monoclinic KInS₂ (C2/c) was studied in r2SCAN+rVV10, where its calculated direct gap Eg^dir equals 2.66 eV.
orthorhombic BaAuSn₂As (Cmcm) was studied in r2SCAN+rVV10, where its ħω_p (intraband, unscreened) equals 3.09 eV, its minimum principal-axis bare plasma energy ħω_p,min equals 3.02 eV, its ħω of the lowest plasmon equals 11.75 eV, its negative of the ratio of the real to the imaginary part of the permittivity at 633 nm equals 0.02, its solar absorptivity of the opaque material equals 43 % and its fraction of daylight transmitted by a 10-nm-thick film equals 26 %.
orthorhombic Lu₃AlO₆ (Cmc2₁) was studied in r2SCAN shifted to the HSE06 gap, where its E_onset (direct absorption, α = 1/μm) equals 6.27 eV, its calculated onset–gap separation (E_onset − E_gap) equals 0.48 eV, its E_onset (direct absorption, α = 10/μm) equals 6.77 eV, its direct absorption coefficient at 589 nm equals 0.00 per μm and its maximum theoretical PV efficiency for a 0.5-micrometer-thick absorber (direct absorption only) equals 0.0 %.
Within r2SCAN+U, monoclinic Tb₂CuB₈O₁₆ (P2₁/c) is found to have a nearest-neighbour bond length d(B–O) of 1.34 Å, a nearest-neighbour bond length d(Cu–O) of 1.95 Å and a nearest-neighbour bond length d(Tb–O) of 2.29 Å.
triclinic Ra₂As₆O₁₁ (P1) was studied in r²SCAN, where its distance to the convex hull equals 0.0 meV atom⁻¹, its atomisation energy per atom equals 4.47 eV per atom, its ρ_calc equals 5.36 g/cm^3 and its energy of formation including the spin-orbit interaction equals -1.764 eV per atom.
Within r²SCAN, trigonal Ca₃Pd₉GeB₂ (P3̄m1) is found to have a ⟨V_Bader⟩(Ca) of 13.2 Å³, a ⟨V_Bader⟩(Pd) of 20.5 Å³, a ⟨V_Bader⟩(Ge) of 17.5 Å³ and a ⟨V_Bader⟩(B) of 6.6 Å³.
orthorhombic Y₂HfS₅ (Cmcm) was studied in r2SCAN+rVV10, where its energy offset between the first and second valence bands equals 0.56 eV.
monoclinic NaB₃SeO₇ (P2₁/c) was studied in r²SCAN, where its formation energy from the elements equals -2.12 eV per atom.
Within r²SCAN, hexagonal ZnSc₃N₂ (P6₃/mmc) is found to have a shear modulus of elasticity of 63.3 GPa, an E of 162 GPa, a lateral contraction ratio ν of 0.28, a ρ_calc of 4.42 g/cm^3, a bulk modulus −V(∂P/∂V) of 124 GPa and a universal anisotropic index of 1.1.
LiTaN2 (C2/c) was studied in r2SCAN with spin–orbit coupling, where its spin-orbit split-off energy equals 0.16 eV, its spin splitting ΔEVB equals 0.00 meV, its coefficient α of the SOC-induced valence-band spin splitting equals 0.00 eV Å, its spin-orbit-induced spin splitting in the conduction band equals 0.00 meV and its coefficient α of the linear-in-k spin splitting in the conduction band equals 0.00 eV Å.
orthorhombic HfZrNi (Ima2) was studied in r²SCAN, where its atomic volume equals 18.0 Å³/atom.
tetragonal Li₁₀Zn₄O₉ (P4₂/nmc) was studied in r²SCAN, where its distance to the convex hull equals 0.0 meV atom⁻¹, its atomisation energy per atom equals 3.94 eV per atom and its ρ_calc equals 3.65 g/cm^3.
monoclinic Sr₂AuGe (P2₁/m) was studied in r²SCAN, where its average net Bader charge per Sr atom equals 1.35 e, its average net Bader charge per Au atom equals -1.39 e and its average net Bader charge per Ge atom equals -1.31 e.
orthorhombic Na₃AlBi₂ (Ibam) was studied in r2SCAN+rVV10, where its electron DOS effective mass equals 0.91 m₀, its effective density of states for electrons at room temperature equals 2.2e+19 per cm³, its spacing of the two lowest CBs equals 0.44 eV, its hole effective mass mh* equals 0.50 m₀, its hole density-of-states effective mass equals 0.79 m₀ and its effective valence band density of states (300 K) equals 1.8e+19 per cm³.
monoclinic Y₂MnSn₂ (C2/m) was studied in r²SCAN, where its formation energy from the elements equals -0.69 eV per atom.
monoclinic TlThF₅ (P2₁/c) was studied in r²SCAN, where its shear modulus of elasticity equals 19.1 GPa, its E equals 50.1 GPa, its lateral contraction ratio ν equals 0.31, its ρ_calc equals 7.65 g/cm^3, its bulk modulus −V(∂P/∂V) equals 33.4 GPa and its universal anisotropic index equals 2.8.